DFT results

Compound	System	Theory	Remark	Result
amorphous Ta2O5 with 4.7 OH per nm², carrying the product of O-H* + MoOCl4 → O-MoOCl3* + HCl	reaction MoOCl3* + H2 → MoHOCl2* + HCl, 1.27 nm² cell, gas at 10 Pa	transition-state theory on ωB97M-V//r²SCAN+rVV10	not checked against measurements; a lower path may exist; one patch of a glass that a learned potential made; the precursor's own reaction is doubtful; the slab has a lower form	Arrhenius activation energy E_a with the adsorbed state as initial state, T = 250 °C 1.11 eV; decadic logarithm of the rate coefficient in s⁻¹ for reaction out of the adsorbed state at 250 °C -0.3; log10 of the reverse rate constant in s⁻¹ at 250 °C 6.2; base-10 logarithm of the reactive sticking coefficient, 250 °C -13.2
Mo(110) (clean surface)	Mo(CO)6 adsorbed on a full inhibitor layer of N,N-dimethylaniline (bound by PhNMe2 → C8H10N* + ½ H2; 2.0 per nm²), A = 1.54 nm² per cell	rev-vdW-DF2//r²SCAN+rVV10	not checked against measurements	E_ads of the molecule (negative = bound) -0.50 eV
AlN(0001), with NH2 on three in four of the top Al atoms and NH3 on the rest, carrying the product of N-H* + Ru(EtCp)(NC4H4) → N-Ru(EtCp)* + pyrrole	reaction Ru(EtCp)* + H2 → RuH* + EtCpH, 1.00 nm² cell, gas at 10 Pa	transition-state theory on optB88-vdW//r²SCAN+rVV10	not checked against measurements; a higher saddle may lie on the way; the polar slab has an unscreened field; the precursor's own reaction is doubtful; the product can fall back, so it assumes a further step that takes 1 s; with estimated vibrations	base-10 logarithm of the per-site net rate in s⁻¹ at 150 °C, assuming no competing reactions -24.2; base-10 logarithm of the per-site net rate in s⁻¹ at 250 °C, assuming no competing reactions -21.8; base-10 logarithm of the per-site net rate in s⁻¹ at 350 °C, assuming no competing reactions -18.0; base-10 logarithm of the per-site net rate in s⁻¹ at 450 °C, assuming no competing reactions -14.5
Ru(0001) (clean surface)	reaction HfCpCl3 → Hf(C5H5)Cl2* + Cl* (HfCpCl3 = trichloro(cyclopentadienyl)hafnium) at a full inhibitor layer of bis(dimethylamino)dimethylsilane (bound by SiMe2(NMe2)2 → SiC6H17N2* + ½ H2; 1.9 per nm²), A = 1.57 nm², P = 10 Pa	transition-state theory on rev-vdW-DF2//r²SCAN+rVV10	not checked against measurements; from a constrained structure, not a true saddle; the inhibitors move aside, over an unknown barrier; the top may be a constrained point on the way into the layer; with estimated vibrations	decadic logarithm of the rate coefficient in s⁻¹ for reaction out of the adsorbed state at 250 °C -0.4
Cu(111) (clean surface)	reaction HfCl4 → HfCl3* + Cl* at a full inhibitor layer of FC6H4NH2 (bound by FC6H4NH2 → C6H5NF* + ½ H2; 5.4 per nm²), less one molecule per cell,, A = 1.48 nm², P = 10 Pa	transition-state theory on rev-vdW-DF2//r²SCAN+rVV10	not checked against measurements; the inhibitors move aside, over an unknown barrier; the product can fall back, so it assumes a further step that takes 1 s; the top may be a constrained point on the way into the layer; with estimated vibrations	base-10 logarithm of the per-site net rate in s⁻¹ at 150 °C, assuming no competing reactions -19.8; base-10 logarithm of the per-site net rate in s⁻¹ at 250 °C, assuming no competing reactions -18.3; base-10 logarithm of the per-site net rate in s⁻¹ at 350 °C, assuming no competing reactions -17.3
Si0.5Ge0.5(100)-(2×1), with one H on each dimer atom	reaction Ge-H* + MoF6 → Ge-F* + MoHF5, 1.22 nm² cell	rev-vdW-DF2//r²SCAN+rVV10	not checked against measurements; one random arrangement of the alloy	reaction energy to the adsorbed products, relative to the separated reactants 0.27 eV; overall reaction energy, separated reactants to separated products 0.91 eV; by-product desorption energy 0.64 eV
a-SiO2/O-Ru(EtCp)* with 4.1 OH nm⁻², formed via O-H* + Ru(EtCp)(NC4H4) → O-Ru(EtCp)* + pyrrole	reaction Ru(EtCp)* + H2 → RuH* + EtCpH, A = 1.45 nm² per cell	ωB97M-V//r²SCAN+rVV10	not checked against measurements; one patch of a glass that a learned potential made; the precursor's own reaction is doubtful; the reference surface relaxed to a lower form; the slab has a lower form	overall reaction energy, separated reactants to separated products 3.88 eV; reaction energy including product desorption, relative to the separated reactants, with the surface annealed 2.64 eV
hexagonal La2O3(0001) surface with a hydroxyl density of 10.0 OH/nm²	reaction MoCl5 → MoCl4* + Cl*, A = 1.20 nm² per cell	optB88-vdW//r²SCAN+rVV10	not checked against measurements; other bonds change too; the slab has a lower form; the surface has many forms, and lower ones may exist	reaction energy to the adsorbed products, relative to the separated reactants -4.13 eV